Calculated properties

When SnS2 (P-3m1) is measured, the ionisation energy is 6.54 eV. When a two-dimensional (2D) nanosheet of berndtite (SnS$_2$) (space group P-3m1) (number of layers: 3) is calculated with hybrid DFT (HSE06), the E$_{vac}$ − E$_{VBM}$ is 7.2 eV.